PBEsol gives PrZnPO (R-3m) an enthalpy of formation of -1.87 eV atom⁻¹.